Calculated properties

ordered CsPbBr1.5I1.5 (Pmmm), at 0.5 gigapascals | r2SCAN | electron effective mass: 0.18 m_e